Computed values

ordered Rb4Sn0.5Ge0.5S4 (F-43m), uniaxially strained by +1.5% along [001]
functional: PBE
calculated VBM–CBM gap: 2.07 eV